Calculations on C11H20PPd (P-1) with r2SCAN+rVV10 yield a Pd 4d PDOS per atom integrated over occupied states of 9.2, a centre of gravity of the occupied Pd 4d states with respect to the top of the valence band of -1.65 eV, a C 2p PDOS per atom integrated over occupied states of 3.3, a centre of gravity of the occupied C 2p states with respect to the top of the valence band of -5.74 eV, a P 3p PDOS per atom integrated over occupied states of 2.9 and a centre of gravity of the occupied P 3p states with respect to the top of the valence band of -4.90 eV.